Computed values

compound; method; remark; d(Hf–C) at the transition state for the bond being cleaved [Å]; magnitude of the imaginary frequency at the transition state in the rigid-slab approximation [cm-1]; Bader charge on the adsorbate in the transition state (net) [e]; ΔZPE‡ (forward) [eV]
reaction Hf(CH3O)(MeCp)(CH3)* → Hf(CH3O)(CH3)* + (MeCp)* on Si-terminated HfSi(210) (axes b < c < a); rev-vdW-DF2; "the barrier may be too low, as DFT didn't follow the whole path; a much lower path may exist"; 3.59; 17; -0.15; -0.03